Computed values

HSE06 hybrid DFT gives BrF5 (space group I4) a calculated band gap of 5.38 eV.
r2SCAN meta-GGA gives Mn2O3 (space group Immm) a formation energy of -1.99 eV per atom. In the lab, Mn2O3 (phase not stated) shows a formation enthalpy of -959.8 kJ/mol (298 K).
r2SCAN meta-GGA predicts that NaO6W2 (space group Cmcm) has a formation energy of -2.23 eV per atom.
HSE06 hybrid DFT predicts that LiN2NaSi (space group Ima2) has a formation energy of -0.80 eV per atom.